pseudomorphic Ta film on Hf(0001) by r²SCAN+rVV10 (remark: this method missed its lab check on wetting; the slab's magnetism may be an artefact) → per-atom energy of deposited monolayer 1 relative to the unstrained bulk metal (negative if the film wets the substrate) 0.89 eV, formation energy per atom of monolayer 2 relative to the unstrained bulk metal 0.16 eV, formation energy per atom of monolayer 3 relative to the unstrained bulk metal 0.29 eV, difference in surface energy between the 1 ML-covered and clean substrate, film atoms referenced to the bulk metal 1.63 J m-2, per-atom atomization energy of the first adsorbed monolayer, to free atoms and the bare substrate 7.41 eV, energy per atom to bury the first monolayer beneath the top substrate layer -0.36 eV
pseudomorphic Os film on Al(110) by r²SCAN+rVV10 (remark: this method missed its lab check on wetting; the first layer mixes with or tears the substrate; includes a change of the substrate itself) → per-atom energy of deposited monolayer 1 relative to the unstrained bulk metal (negative if the film wets the substrate) -0.14 eV, difference in surface energy between the 1 ML-covered and clean substrate, film atoms referenced to the bulk metal -0.20 J m-2, per-atom atomization energy of the first adsorbed monolayer, to free atoms and the bare substrate 8.70 eV
pseudomorphic Rh film on Au(110) by r²SCAN+rVV10 (remark: this method missed its lab check on wetting) → per-atom energy of deposited monolayer 1 relative to the unstrained bulk metal (negative if the film wets the substrate) 1.18 eV, formation energy per atom of monolayer 2 relative to the unstrained bulk metal 0.31 eV, difference in surface energy between the 1 ML-covered and clean substrate, film atoms referenced to the bulk metal 1.59 J m-2, per-atom atomization energy of the first adsorbed monolayer, to free atoms and the bare substrate 4.61 eV, energy per atom to bury the first monolayer beneath the top substrate layer -0.41 eV
pseudomorphic Pd/TaC(100) with a clean substrate surface by rev-vdW-DF2 (remark: the same calculation in r2SCAN+rVV10 missed its lab check on wetting) → per-atom energy of deposited monolayer 1 relative to the unstrained bulk metal (negative if the film wets the substrate) 0.15 eV, formation energy per atom of monolayer 2 relative to the unstrained bulk metal 0.06 eV, formation energy per atom of monolayer 3 relative to the unstrained bulk metal 0.08 eV, difference in surface energy between the 1 ML-covered and clean substrate, film atoms referenced to the bulk metal 0.24 J m-2, per-atom atomization energy of the first adsorbed monolayer, to free atoms and the bare substrate 3.88 eV